Simulation summary

Calculations on Rh(CH3)F5* dissociation into RhF5* and CH3* on Rh(111) with RPBE//rev-vdW-DF2 (remark: a much lower path may exist) yield a forward activation barrier from the adsorbed reactant of 1.73 eV.
With r²SCAN+rVV10//rev-vdW-DF2, we obtain for the decomposition of surface-bound RuO(OH) to surface-bound RuO2 and hydrogen adatom on Ru(10-15) (remark: the same calculation in rev-vdW-DF2 missed its lab check) a forward activation barrier from the adsorbed reactant of 0.88 eV.
With optB88-vdW//rev-vdW-DF2, we obtain for CH3OH* dissociation into CH3* and OH* on Mo(111) (remark: the same calculation in rev-vdW-DF2 missed its lab check) a forward activation barrier from the adsorbed reactant of 0.98 eV and a transition-state energy referenced to the vapour-phase reactant of 0.05 eV.
With rev-vdW-DF2, we obtain for ring opening of adsorbed cyclo[CCCH2CHCCCH2CH] to CCH2CHCCCH2CHC* on Ir(111) (remark: this method missed its lab check) a forward activation barrier from the adsorbed reactant of 1.26 eV.